Formula, Symmetry, Case, Theory, Remark, Donor ionisation energy (EC − ED) [eV], Deepest defect level measured from the nearest band edge [eV]
CdGaON, "Pca21, no. 29", vanadium-on-Ga substitution, a hydrogen-like model (on r2SCAN's band mass), a hydrogen-like estimate, 0.02, 0.07
Cu2In2Te3S, C2, interstitial Ni, "r2SCAN+rVV10, against HSE06's band edges", -, 0.43, 0.43